DFT results

In2GaAlSb4 (space group Pm) / r2SCAN / E_f: -0.22 eV per atom
CdY2Ag (space group P4/mmm), (001) in-plane biaxial strain of +2.4%, no out-of-plane cell relaxation / optB86b-vdW / electronic density of states near the Fermi level (within about 0.2 eV): 0.983 states/eV per atom / average Fermi velocity: 2.879 10⁵ m/s / energy relative to the unstrained structure: 11.95 meV atom⁻¹ / average in-plane stress (σxx + σyy)/2 (tensile > 0): 3.256 GPa